HSE predicts that a silicon-for-aluminum substitution in antiperovskite AlCo3C (25% Si) has an average DOS within approximately ±0.4 eV of the Fermi level of 0.321 states/eV per atom.

MACE-MPA-0 (machine-learned potential) gives GeSi2N4 (P2_1/m) a volume of 11.2 Å³/atom.

r²SCAN predicts that a neutral Pt vacancy (4-fold site) in Sr2Pt3AuGe4 (P-4m2) (30-atom cell) has a mean radial displacement of the defect's first coordination shell (positive outward) of 0.166 Å and a maximum host-atom displacement of 0.223 Å.

GGA-PBEsol gives a neutral titanium vacancy (5-fold site) in AlTi2BaO6 (Cm) (30-atom cell) (remark: doubtful: the moment doesn't fit the electron count, so bands are partly filled on this k-mesh) an average DOS within approximately ±0.4 eV of the Fermi level of 0.349 states/eV per atom, a spin polarisation of the electronic states near the Fermi level of -11.15 %, a total magnetization of the cell of 0.587 μ_B and a maximum spin magnetic moment on a single atom of 0.088 μ_B.

r²SCAN predicts that a neutral Ti vacancy (8-fold site) in Ti2Te3 (R-3) (30-atom cell) has an average DOS within approximately ±0.4 eV of the Fermi level of 0.694 states/eV per atom.

SCAN+rVV10 predicts that a rhodium-for-tin substitution in L12 SnNi3 (Pm-3m) (1 in 8) has an average DOS within approximately ±0.4 eV of the Fermi level of 0.986 states/eV per atom.

r2SCAN+rVV10 predicts that the (010) surface of PbSn5Se6 (C2/m) (19.0 Å film) has a surface formation energy of 0.46 J/m².

r²SCAN gives the (11-20) facet of SnNi2Zr (P6_3/mmc) (10.6 Å film) a mean nearest-neighbour distance of 2.575 Å, a distance between the top and bottom atomic planes of the slab of 8.924 Å and a shortest nearest-neighbor distance of 2.491 Å.

HSE gives an indium-for-cadmium substitution in Zn2Hg2CdS5 (R3m) (1 in 4) an energy of substitution of 0.92 eV.

GGA-PBEsol gives the (010) surface of La2In (Pnma) (11.1 Å film) a surface formation energy of 0.84 J/m².

r²SCAN predicts that the (010) facet of Pd2Y7S2 (Imm2) (22.3 Å film) has an average DOS within approximately ±0.2 eV of the Fermi level of 0.960 states/eV per atom.

rev-vdW-DF2 gives a tantalum-for-scandium substitution in Pt2RhSc (P4/mmm) (1 in 8) an average DOS within approximately ±0.4 eV of the Fermi level of 0.749 states/eV per atom.

r2SCAN+SOC gives the (010) facet of Sc6SeS5 (C2/m) (11.0 Å film) (remark: doubtful: it includes the strain energy of another functional's geometry) a surface formation energy of 1.12 J/m².

r²SCAN predicts that the (11-20) surface of YScCTe (P63mc) (7.3 Å film) has a surface formation energy of 0.91 J/m².

Experimentally, undoped CdCu2GeSe4 (α, stannite type, I-42m) has a band gap of 1.2 eV. HSE gives an iodine-for-selenium substitution in stannite CdCu2GeSe4 (1 in 16) (remark: doubtful) a calculated widest DOS gap near the Fermi level E_F of 0.530 eV.

r2SCAN+SOC gives an indium-for-gallium substitution in GaNi2La2 (C2/c) (1 in 6) (remark: doubtful: it includes the strain energy of another functional's geometry) an energy of substitution of 0.26 eV.

HSE gives the (001) facet of Sn2AuLi2 (I4_1/amd) (4.9 Å film) (remark: doubtful: it includes the strain energy of another functional's geometry) a surface formation energy of 0.90 J/m².

optB86b-vdW gives a palladium-for-silicon substitution in Hf2Si (I4/mcm) (1 in 8) an average DOS within approximately ±0.4 eV of the Fermi level of 0.648 states/eV per atom.

r2SCAN+D4 predicts that the (010) facet of TlNa2As (P2_1/m) (6.8 Å film) has an IP of 3.64 eV.

MACE-MPA-0 (machine-learned potential) gives Ni2AuCuSn4 (P-3m1) (remark: without LO-TO splitting) an ω_max(Γ) of 213 cm-1.

GGA-PBEsol gives Ga4NAs2Sb (I-42m) a bulk elastic modulus of 81 GPa.

DFT-LDA predicts that the (100) facet of SnV5 (Cmmm) (6.5 Å film) has a work function of 5.18 eV.

DFT-LDA gives CuRuCaSi2 (I-4m2) an average DOS within approximately ±0.2 eV of the Fermi level of 0.554 states/eV per atom.

r2SCAN+D3(BJ)-ATM gives an aluminum-for-tin substitution (next to 4 S and 2 Te) in PtSn3S6Te2 (Cm) (1 in 12) (remark: doubtful: it includes the strain energy of another functional's geometry) an energy of substitution of -1.05 eV.

optB88-vdW predicts that a freestanding sheet of HfTeSe4 (C2/m) (2 layers) has an electron effective mass m* of 0.14 m_0.

HSEsol gives a scandium-for-chromium substitution in MnCrO4 (Cmcm) (1 in 6) (remark: not the ground state; doubtful: the cell's symmetry or starting geometry may have kept it from a lower structure) a calculated widest DOS gap near the Fermi level E_F of 1.424 eV and a calculated E_gap (HOMO-LUMO) of 1.424 eV.

r²SCAN predicts that Rh4Mo (I4/mmm) has a bulk elastic modulus of 276 GPa.

r²SCAN predicts that Al3Ga2PSb3As (C2) has a volume of 26.0 Å³/atom.

r2SCAN+rVV10 gives Si8Se3S (Cm) a Se–neighbour distance averaged over the 2 closest atoms of 2.320 Å and a S–neighbour distance averaged over the 2 closest atoms of 2.184 Å.

r²SCAN gives the (001) facet of WBaO4 (P2_1/m) (7.3 Å film) a CBM depth below vacuum of 3.59 eV.

HISS predicts that the (11-20) facet of Au2Ti2C (R-3m) (10.6 Å film) has a work function of 3.86 eV.

DFT-LDA gives the (100) facet of ZnHgTe2 (Pmn2_1) (8.9 Å film) a CBM depth below vacuum of 4.30 eV.